AlGeTe3 (R-3), carriers: holes by HSE → HSE06 hole effective mass along the lightest direction 0.21 m0, assured m*_DOS,h (HSE06) 0.72 m0, HSE06 hole complexity factor 4.6, assured p-type complexity factor at the HSE06 level 3.8, minimum vertical separation between the two highest valence bands near the VBM (HSE06) 0.24 eV
stannite-type SnCdCu2Te4, carriers: holes by HSE → HSE06 hole effective mass along the lightest direction 0.41 m0, HSE06-calculated hole mass m_h along the highest-mass direction 0.46 m0, assured m*_DOS,h (HSE06) 0.51 m0, HSE06 hole complexity factor 1.2, assured p-type complexity factor at the HSE06 level 1.2, minimum vertical separation between the two highest valence bands near the VBM (HSE06) 0.02 eV
SnGa4Sb2Se (I-4), carriers: holes by HSE → HSE06 hole effective mass along the lightest direction 0.17 m0, HSE06-calculated hole mass m_h along the highest-mass direction 0.46 m0, assured m*_DOS,h (HSE06) 0.18 m0, HSE06 hole complexity factor 0.7, assured p-type complexity factor at the HSE06 level 0.7, minimum vertical separation between the two highest valence bands near the VBM (HSE06) 0.15 eV
In5As3Se3 (Cm), carriers: holes by HSE → HSE06 hole effective mass along the lightest direction 0.23 m0, HSE06-calculated hole mass m_h along the highest-mass direction 1.31 m0, assured m*_DOS,h (HSE06) 0.63 m0, HSE06 hole complexity factor 1.4, assured p-type complexity factor at the HSE06 level 1.4, minimum vertical separation between the two highest valence bands near the VBM (HSE06) 0.05 eV
ordered Hg0.5Cd0.5O (C2/m), carriers: both by HSE → HSE06 hole effective mass along the lightest direction 0.91 m0, HSE06-calculated hole mass m_h along the highest-mass direction 3.47 m0, assured m*_DOS,h (HSE06) 1.70 m0, HSE06 hole complexity factor 3.7, assured p-type complexity factor at the HSE06 level 2.0, minimum vertical separation between the two highest valence bands near the VBM (HSE06) 0.08 eV
ordered CuInSe0.5S1.5 (C2), carriers: holes by HSE → HSE06 hole effective mass along the lightest direction 0.79 m0, HSE06-calculated hole mass m_h along the highest-mass direction 1.00 m0, density of states effective mass of holes calculated with the HSE06 hybrid functional 1.46 m0, assured m*_DOS,h (HSE06) 1.46 m0, HSE06 hole complexity factor 2.1, assured p-type complexity factor at the HSE06 level 2.1